- BaO (P63/mmc), started as wurtzite: DFT-HSE06 theoretical direct gap E$_{g}$,dir 3.430 eV; vs measured: BaO (NaCl type, Fm-3m): smallest direct gap 3.98 eV (single crystal, 2 K, direct gap at X point)